{"compound": "N3WY", "space_group": "C2/c", "method": "r²SCAN", "density [g/cm³]": 6.88, "energy above competing phases [meV/atom]": 16, "cohesive energy [eV/atom]": 6.49}
{"compound": "Ni3RhSe8", "space_group": "R-3", "method": "r²SCAN", "density [g/cm³]": 6.94, "energy above competing phases [meV/atom]": 20, "cohesive energy [eV/atom]": 3.66, "states at Fermi level [per eV per atom]": 0.40}
{"compound": "La6SnTe7", "space_group": "R3", "method": "r2SCAN+rVV10", "density [g/cm³]": 6.78, "energy above competing phases [meV/atom]": -16, "cohesive energy [eV/atom]": 5.09}
{"compound": "NaBiS2", "space_group": "R-3m", "method": "r2SCAN+rVV10", "density [g/cm³]": 5.25, "energy above competing phases [meV/atom]": -96, "cohesive energy [eV/atom]": 3.34}
{"compound": "Cu3Ni12RbTe2Zn7", "space_group": "P4/mmm", "method": "r²SCAN", "density [g/cm³]": 8.06, "energy above competing phases [meV/atom]": 42, "cohesive energy [eV/atom]": 3.54, "states at Fermi level [per eV per atom]": 0.39}
{"compound": "Al8C7Zr", "space_group": "R-3m", "method": "r²SCAN", "density [g/cm³]": 3.48, "energy above competing phases [meV/atom]": 11, "cohesive energy [eV/atom]": 5.80}
{"compound": "GeO8Sn2Th", "space_group": "I-42m", "method": "r²SCAN", "density [g/cm³]": 7.56, "cohesive energy [eV/atom]": 5.56}
{"compound": "Ag3Hg(AsO4)Te", "space_group": "P212121", "method": "r²SCAN", "density [g/cm³]": 7.45, "cohesive energy [eV/atom]": 3.19}
{"compound": "Bi4LaOPbSe8", "space_group": "Cm", "method": "r2SCAN+rVV10", "density [g/cm³]": 7.32, "energy above competing phases [meV/atom]": 117, "cohesive energy [eV/atom]": 3.63, "states at Fermi level [per eV per atom]": 0.31}
{"compound": "Ga2Li2Ni2Si", "space_group": "R-3m", "method": "PBEsol", "density [g/cm³]": 5.92, "energy above competing phases [meV/atom]": 66, "states at Fermi level [per eV per atom]": 0.23}
{"compound": "Ba7Cl2O15Ru4", "space_group": "R-3m", "method": "r²SCAN", "density [g/cm³]": 5.51, "energy above competing phases [meV/atom]": -2, "cohesive energy [eV/atom]": 5.31, "states at Fermi level [per eV per atom]": 0.08}
{"compound": "In13Ge2B2As15S64", "space_group": "P1", "method": "r2SCAN+rVV10", "density [g/cm³]": 3.41, "energy above competing phases [meV/atom]": 90, "cohesive energy [eV/atom]": 3.40}
{"compound": "BeHgTe2", "space_group": "I-42d", "method": "r2SCAN+rVV10", "density [g/cm³]": 6.97, "energy above competing phases [meV/atom]": 13, "cohesive energy [eV/atom]": 2.71}
{"compound": "MoTe4W2", "space_group": "P-1", "method": "r2SCAN+rVV10", "density [g/cm³]": 8.99, "energy above competing phases [meV/atom]": 44, "cohesive energy [eV/atom]": 4.82, "states at Fermi level [per eV per atom]": 0.33}
{"compound": "orthorhombic nickel monogermanide", "method": "r²SCAN", "density [g/cm³]": 8.20, "energy above competing phases [meV/atom]": -38, "cohesive energy [eV/atom]": 4.52, "states at Fermi level [per eV per atom]": 0.29}
{"compound": "Ag13Rb4", "space_group": "R-3m", "method": "r2SCAN+rVV10", "density [g/cm³]": 6.87, "energy above competing phases [meV/atom]": 100, "cohesive energy [eV/atom]": 2.52, "states at Fermi level [per eV per atom]": 0.31}
{"compound": "IrY", "space_group": "Cmcm", "method": "r²SCAN", "density [g/cm³]": 10.77, "cohesive energy [eV/atom]": 6.43, "states at Fermi level [per eV per atom]": 0.258}
{"compound": "AuO3V", "space_group": "Pbcm", "method": "r²SCAN", "density [g/cm³]": 6.00, "energy above competing phases [meV/atom]": 75, "cohesive energy [eV/atom]": 5.01}
{"compound": "Ti3Pt4C2", "space_group": "R-3m", "method": "r²SCAN", "density [g/cm³]": 13.19, "cohesive energy [eV/atom]": 6.41, "states at Fermi level [per eV per atom]": 0.619}
{"compound": "Bi2O4Pb", "space_group": "I4/mmm", "method": "r2SCAN+rVV10", "density [g/cm³]": 9.19, "cohesive energy [eV/atom]": 3.94}
{"compound": "Cr2Ge3O12", "space_group": "P21/c", "method": "r2SCAN+rVV10", "density [g/cm³]": 5.16, "energy above competing phases [meV/atom]": 88, "cohesive energy [eV/atom]": 4.89}
{"compound": "Bi3CsSnTi6", "space_group": "C2/m", "system": "NM calculation", "method": "r2SCAN+rVV10", "density [g/cm³]": 7.33, "cohesive energy [eV/atom]": 4.13, "states at Fermi level [per eV per atom]": 0.808}
{"compound": "AlCaNdO4", "space_group": "Cmmm", "method": "HSE06", "density [g/cm³]": 5.58, "energy above competing phases [meV/atom]": 18, "measured": "AlCaNdO4 (K2NiF4 type, I4/mmm): density = 5.52 g/cm³"}
{"compound": "AuO2Sc", "space_group": "R-3m", "method": "r²SCAN", "density [g/cm³]": 8.24, "cohesive energy [eV/atom]": 5.71}
{"compound": "AlFe2O12V3", "space_group": "Cmcm", "method": "r2SCAN+U", "density [g/cm³]": 3.87, "energy above competing phases [meV/atom]": 10}
{"compound": "KLiTa4Te3", "space_group": "Cmcm", "method": "r²SCAN", "density [g/cm³]": 8.60, "energy above competing phases [meV/atom]": 24, "cohesive energy [eV/atom]": 5.14, "states at Fermi level [per eV per atom]": 0.51}
{"compound": "trilithium vanadate (Li3VO4)", "space_group": "I-42m", "method": "r2SCAN+U", "density [g/cm³]": 2.69, "energy above competing phases [meV/atom]": 17}
{"compound": "Cu2S2TeTi", "space_group": "P-3m1", "method": "r²SCAN", "density [g/cm³]": 5.25, "energy above competing phases [meV/atom]": 171, "cohesive energy [eV/atom]": 4.10, "states at Fermi level [per eV per atom]": 0.53}
{"compound": "Sn2TeSe", "space_group": "Pmc21", "method": "r2SCAN+rVV10", "density [g/cm³]": 6.14, "energy above competing phases [meV/atom]": 22, "cohesive energy [eV/atom]": 3.36}
{"compound": "CCoY", "space_group": "P42/mmc", "method": "r²SCAN", "density [g/cm³]": 5.79, "energy above competing phases [meV/atom]": -43, "cohesive energy [eV/atom]": 5.86, "states at Fermi level [per eV per atom]": 0.24}
{"compound": "gadolinium molybdate (Gd2Mo3O12)", "space_group": "Ia-3d", "method": "r²SCAN", "density [g/cm³]": 3.96, "energy above competing phases [meV/atom]": 55, "cohesive energy [eV/atom]": 6.12, "measured": "Gd2Mo3O12 (phase not stated): density = 4.6 g/cm³"}
{"compound": "Li10Lu10O19", "space_group": "P2", "method": "r²SCAN", "density [g/cm³]": 7.38, "energy above competing phases [meV/atom]": 27, "cohesive energy [eV/atom]": 5.98}